Q: What does r2SCAN+rVV10 give for triclinic C7H13EuN2O12 in #2?
A: The electrons per atom (filled shells, Eu 4f) is 6.1, the band centre from the valence band top (filled shells, Eu 4f) is -1.03 eV, the electrons per atom (filled shells, C 2p) is 2.1, the band centre from the valence band top (filled shells, C 2p) is -5.58 eV, the electrons per atom (filled shells, O 2p) is 4.8 and the band centre from the valence band top (filled shells, O 2p) is -3.35 eV.

Q: What does DFT-r2SCAN give for tetragonal Ga3Ge in #139?
A: The electrons per atom (filled shells, Ga 4s) is 1.3, the band centre from the Fermi level (filled shells, Ga 4s) is -5.27 eV, the electrons per atom (filled shells, Ga 4p) is 1.8, the band centre from the Fermi level (filled shells, Ga 4p) is -4.57 eV, the electrons per atom (filled shells, Ge 4s) is 1.5 and the band centre from the Fermi level (filled shells, Ge 4s) is -7.56 eV.

Q: What does DFT-r2SCAN give for orthorhombic Ba3Rh2In2 in #57?
A: The electrons per atom (filled shells, Ba 5p) is 5.9, the band centre from the Fermi level (filled shells, Ba 5p) is -13.81 eV, the electrons per atom (filled shells, Rh 4d) is 8.7, the band centre from the Fermi level (filled shells, Rh 4d) is -1.66 eV, the electrons per atom (filled shells, In 5s) is 1.5 and the band centre from the Fermi level (filled shells, In 5s) is -5.46 eV.

Task: estimate the DFT-r2SCAN result for tetragonal Zr2FeZn in #123.
Answer: electrons per atom (filled shells, Zr 4d) 3.3, band centre from the Fermi level (filled shells, Zr 4d) -1.87 eV, electrons per atom (filled shells, Fe 3d) 6.8, band centre from the Fermi level (filled shells, Fe 3d) -1.79 eV, electrons per atom (filled shells, Zn 3d) 9.9 and band centre from the Fermi level (filled shells, Zn 3d) -7.33 eV